Calculations on an O atom (bonded to 1 In and 2 Zn; 3.00 Å from the defect) at an O vacancy holding one H (charge +1; as H on metal; the missing O was bonded to 2 Ga and 1 Zn; nearest metals Ga at 1.8 Å, Zn at 2.0 Å, Ga at 2.7 Å, Zn at 3.1 Å and Zn at 3.6 Å) in low-density amorphous InGaZnO4 (5.24 g/cm³) with r2SCAN (remark: such values missed their lab check; a learned potential made the glass) yield an electric quadrupole coupling constant C_Q of the O-17 nucleus of 4.77 MHz and a η (EFG) of 0.25.